Calculated properties

compound  case  theory  remark  result
Si(NH$_2$)F$_2$-NHSiH$_3$ cluster model of silicon nitride at the third transition state of Si–N cleavage by H$_2$PO$_4$⁻(aq)  3 further explicit waters, etchant at 1 mol/L, associative path; at this point: H transfer  ωB97M-V/SMD//B3LYP-D4  -  Wiberg bond order between the central Si and the leaving N 0.57; intrinsic atomic orbital partial charge on the central silicon atom 1.86 e; leaving N atom charge (IAO) -1.07 e
monoclinic HfO$_2$  substitutional vanadium on the Hf site, charge state +1  r2SCAN + T-matrix  not checked against measurements; the defect's scattering is probably a little low; a charged defect's resonance can depend on the cell's size; the host's anharmonic force constants fit less well than usual  lowest phonon scattering resonance frequency (sharp or broad) from phase-shift analysis 6.3 THz